hexagonal AuC2PSc4 [P-6m2] by r2SCAN -> formation energy -0.87 eV per atom
rhombohedral MgRh4Zr3 [R-3m] by r2SCAN -> unscreened plasma energy of free electrons 4.63 eV, least unscreened plasma energy over polarisations 4.43 eV, lowest plasmon 12.82 eV, sunlight absorbed by an opaque piece 47 %, daylight through a 10 nm film 36 %, width of hyperbolic range 0.00 eV
hexagonal gadolinium polonide [P-6m2] by r²SCAN+rVV10 -> field gradient Vzz (Gd) -2.77 ×10²¹ V/m², field gradient's asymmetry (Gd) 0.00, quadrupole coupling size (Gd) 85.1 MHz, highest NQR line (Gd) 42.5 MHz, field gradient Vzz (Po) 11.0 ×10²¹ V/m², field gradient's asymmetry (Po) 0.00
Ba3InBi3 [Cmce] by r²SCAN+rVV10 -> bulk over shear modulus 2.11, longitudinal sound speed 2.75 km/s, transverse sound speed 1.48 km/s, mean sound speed 1.65 km/s, Debye temperature 142 K, minimum lattice thermal conductivity 0.26 W/(m K)
La5CoAg2 [Pbam] by r2SCAN -> formation energy -0.14 eV per atom
hexagonal BCo3LaSi [P6/mmm] by r2SCAN -> log moment slope with log volume 6.25, hydrostatic bulk modulus 174 GPa
trigonal F6KPu [P-31c] by r²SCAN+U -> nearest neighbours (Pu–F) 2.06 Å, nearest neighbours (K–F) 2.64 Å
orthorhombic Mg2PSe [Cmmm] by r2SCAN -> gap slope with pressure 33.1 meV/GPa, calculated gap slope with log volume -1.95 eV, calculated least direct gap slope with log volume -1.82 eV, hydrostatic bulk modulus 58.8 GPa
rhombohedral DyNa4Sc3Te8 [R-3m] by r²SCAN+rVV10 -> hole mass (in the ab plane) 0.31 m_e, hole mass (along c) 2.9 m_e
Y2Ni2Si2C [C2/m] by r2SCAN -> nearest neighbours (Ni–C) 1.81 Å, nearest neighbours (Ni–Si) 2.29 Å, nearest neighbours (Y–C) 2.55 Å
Ti5Cr [Cmmm] by r2SCAN -> mean Bader charge (Ti) 0.26 e, mean Bader charge (Cr) -1.30 e
orthorhombic AuIn5La6 [Immm] by r2SCAN -> plasma frequency 2.42 eV, rms Fermi velocity 2.83 ×10⁵ m/s, resistivity times mean free path 27.3 ×10⁻¹⁶ Ω m², lowest plasma frequency 2.29 eV, highest plasma frequency 2.65 eV, resistivity times mean free path along best axis 23.5 ×10⁻¹⁶ Ω m²